First-principles data

crystal & symmetry & system & theory & result \\
\hline
WMoCu5Ir & Amm2 & - & SCAN & DOS near E_F (about ±0.2 eV) 0.559 states/eV per atom \\
NbCd & Pmma & - & DFT-r2SCAN & DOS near E_F (about ±0.2 eV) 0.719 states/eV per atom; average band velocity magnitude at E_F 4.104 10⁵ m/s \\
MgZnO2 & Cmmm & - & DFT-PBE & E_form -2.03 eV per atom \\
K2HgNiF6 & Fm-3m & - & PBE+U & E_form -2.44 eV per atom \\
rutile tin dioxide & - & +1.2% [100]/[001] shear strain & DFT-PBEsol & strain energy 0.493 meV per atom; σ_shear 1.069 GPa \\
GeSi11 & Cm & biaxial ε_∥ = -2.4%, (001) plane & MACE-MPA-0 (machine-learned potential) & volume per atom 20.2 Å3/atom \\
GdPtSb & F-43m & - & DFT-PBEsol & density ρ 11.10 g/cm^3; average nearest-neighbor distance 2.845 Å; a 6.570 Å; ⟨d_NN⟩ (Gd site, 4-fold coordination) 2.845 Å \\
PdAl2 & Fm-3m & - & DFT-PBEsol & volume per atom 17.0 Å3/atom \\